Computed values

monoclinic C14H9ClN2 (space group P21) by r2SCAN+rVV10 -> B/G 2.20, v_l 3.77 km s⁻¹, transverse sound velocity 2.01 km s⁻¹, v_m 2.24 km s⁻¹, Debye temperature 310 K, κ_L,min 0.93 W/(m K)
trigonal HfAl2Sr3O9 (space group P-3m1) by r2SCAN meta-GGA (remark: metallic, and in good metals electrons carry most of the heat) -> B/G 1.93, v_l 6.83 km s⁻¹, transverse sound velocity 3.78 km s⁻¹, v_m 4.21 km s⁻¹, Debye temperature 549 K, κ_L,min 1.5 W/(m K)
triclinic Zr2ON2 (space group P1) by r2SCAN meta-GGA -> B/G 2.14, v_l 7.72 km s⁻¹, transverse sound velocity 4.14 km s⁻¹, v_m 4.63 km s⁻¹, Debye temperature 585 K, κ_L,min 1.6 W/(m K)
Rb2CuBr3 (space group Pnma) by r2SCAN+rVV10 -> B/G 2.05, v_l 2.82 km s⁻¹, transverse sound velocity 1.54 km s⁻¹, v_m 1.71 km s⁻¹, Debye temperature 161 K, κ_L,min 0.33 W/(m K)
monoclinic MgP3O9 (space group Cc) by r2SCAN meta-GGA -> B/G 1.16, v_l 5.61 km s⁻¹, transverse sound velocity 3.55 km s⁻¹, v_m 3.90 km s⁻¹, Debye temperature 498 K, κ_L,min 1.3 W/(m K)
tetragonal Au4Sc4La5 (space group I4/m) by r2SCAN meta-GGA (remark: metallic, and in good metals electrons carry most of the heat) -> B/G 2.95, v_l 3.08 km s⁻¹, transverse sound velocity 1.49 km s⁻¹, v_m 1.67 km s⁻¹, Debye temperature 166 K, κ_L,min 0.37 W/(m K)
tetragonal Ga6CoBa (space group P4/mmm) by r2SCAN meta-GGA (remark: metallic, and in good metals electrons carry most of the heat) -> B/G 1.85, v_l 4.19 km s⁻¹, transverse sound velocity 2.35 km s⁻¹, v_m 2.62 km s⁻¹, Debye temperature 290 K, κ_L,min 0.69 W/(m K)
Mn2FeAlC (space group P4/mmm) by r2SCAN meta-GGA (remark: metallic, and in good metals electrons carry most of the heat) -> B/G 1.65, v_l 6.58 km s⁻¹, transverse sound velocity 3.81 km s⁻¹, v_m 4.23 km s⁻¹, Debye temperature 551 K, κ_L,min 1.5 W/(m K)
orthorhombic Ga9Pt2Tm3 (space group Immm) by r2SCAN meta-GGA (remark: metallic, and in good metals electrons carry most of the heat) -> B/G 1.74, v_l 4.22 km s⁻¹, transverse sound velocity 2.40 km s⁻¹, v_m 2.67 km s⁻¹, Debye temperature 304 K, κ_L,min 0.74 W/(m K)
EuPdPb2 (space group Cmcm) by r2SCAN meta-GGA (remark: metallic, and in good metals electrons carry most of the heat) -> B/G 2.88, v_l 2.78 km s⁻¹, transverse sound velocity 1.36 km s⁻¹, v_m 1.52 km s⁻¹, Debye temperature 153 K, κ_L,min 0.35 W/(m K)
trigonal Cu2RhY3 (space group P-3m1) by r2SCAN meta-GGA (remark: metallic, and in good metals electrons carry most of the heat) -> B/G 2.41, v_l 4.49 km s⁻¹, transverse sound velocity 2.32 km s⁻¹, v_m 2.60 km s⁻¹, Debye temperature 283 K, κ_L,min 0.68 W/(m K)
tetragonal Cu4LaAs2 (space group P42/mnm) by r2SCAN meta-GGA (remark: metallic, and in good metals electrons carry most of the heat) -> B/G 3.47, v_l 4.29 km s⁻¹, transverse sound velocity 1.95 km s⁻¹, v_m 2.20 km s⁻¹, Debye temperature 258 K, κ_L,min 0.71 W/(m K)
CrPd6Sn (space group P4/mmm) by r2SCAN meta-GGA (remark: metallic, and in good metals electrons carry most of the heat) -> B/G 3.24, v_l 4.63 km s⁻¹, transverse sound velocity 2.16 km s⁻¹, v_m 2.44 km s⁻¹, Debye temperature 292 K, κ_L,min 0.81 W/(m K)
monoclinic ZnRb2Br4 (space group P21/c) by r2SCAN+rVV10 -> B/G 2.57, v_l 2.46 km s⁻¹, transverse sound velocity 1.25 km s⁻¹, v_m 1.40 km s⁻¹, Debye temperature 128 K, κ_L,min 0.26 W/(m K)
double perovskite ReLa2LiO6 by r2SCAN meta-GGA -> B/G 2.08, v_l 4.81 km s⁻¹, transverse sound velocity 2.61 km s⁻¹, v_m 2.91 km s⁻¹, Debye temperature 373 K, κ_L,min 1.0 W/(m K)
orthorhombic Au3La4Ge (space group Pmm2) by r2SCAN meta-GGA (remark: metallic, and in good metals electrons carry most of the heat) -> B/G 3.62, v_l 3.19 km s⁻¹, transverse sound velocity 1.43 km s⁻¹, v_m 1.61 km s⁻¹, Debye temperature 159 K, κ_L,min 0.37 W/(m K)